First-principles data

## wurtzite aluminium nitride, N vacancy, 1×10²⁰ cm⁻³ of defects in the +1 charge state, neglecting phonon-carrier scattering
r2SCAN + T-matrix and Boltzmann transport results
remark: this method missed its lab check on dopants that give free carriers; the defect's scattering is probably a little low; a lower structure may have been missed; this charge state may not be the stable one
mean defect-induced phonon scattering rate at 2 THz: 0.36 ns⁻¹
mean defect-induced phonon scattering rate at 3 THz: 2.1 ns⁻¹
mean defect-induced phonon scattering rate at 4 THz: 10 ns⁻¹
mean defect-induced phonon scattering rate at 6 THz: 120 ns⁻¹
mean defect-induced phonon scattering rate at 8 THz: 94 ns⁻¹
mean defect-induced phonon scattering rate at 12 THz: 99 ns⁻¹

## 3C-SiC (F-43m), Ga on Si's site, charge -1, no free-carrier scattering, 1e20 defects/cm³
PBEsol (partly with r2SCAN force constants) + T-matrix and Boltzmann transport results
remark: the same calculation in r2SCAN missed its lab check on dopants that give free carriers; the defect's scattering is probably a little low
mean defect-induced phonon scattering rate at 2 THz: 0.24 ns⁻¹
mean defect-induced phonon scattering rate at 3 THz: 1.9 ns⁻¹
mean defect-induced phonon scattering rate at 4 THz: 14 ns⁻¹
mean defect-induced phonon scattering rate at 6 THz: 280 ns⁻¹
mean defect-induced phonon scattering rate at 8 THz: 80 ns⁻¹
mean defect-induced phonon scattering rate at 12 THz: 67 ns⁻¹

## zinc-blende gallium monoarsenide (F4̄3m, #216), Pb substitutional on Ga, 1×10²⁰ cm⁻³ of defects in the +1 charge state, neglecting phonon-carrier scattering
r2SCAN + T-matrix and Boltzmann transport results
remark: this method missed its lab check on dopants that give free carriers; the defect's scattering is probably a little low
mean defect-induced phonon scattering rate at 0.5 THz: 0.054 ns⁻¹
mean defect-induced phonon scattering rate at 1 THz: 1.9 ns⁻¹
mean defect-induced phonon scattering rate at 1.5 THz: 120 ns⁻¹
mean defect-induced phonon scattering rate at 2 THz: 50 ns⁻¹
mean defect-induced phonon scattering rate at 3 THz: 34 ns⁻¹
mean defect-induced phonon scattering rate at 4 THz: 11 ns⁻¹

## alpha-gallia (R3̄c, #167), C substitutional on O, defect charge +4, off-center C resembling an interstitial next to a vacancy, scattering by free carriers excluded, 1e20 defects per cm³
r2SCAN + T-matrix and Boltzmann transport results
remark: this method missed its lab check on dopants that give free carriers; the defect's scattering is probably a little low
mean defect-induced phonon scattering rate at 1.5 THz: 30 ns⁻¹
mean defect-induced phonon scattering rate at 2 THz: 180 ns⁻¹
mean defect-induced phonon scattering rate at 3 THz: 380 ns⁻¹
mean defect-induced phonon scattering rate at 4 THz: 260 ns⁻¹
mean defect-induced phonon scattering rate at 6 THz: 250 ns⁻¹
mean defect-induced phonon scattering rate at 8 THz: 280 ns⁻¹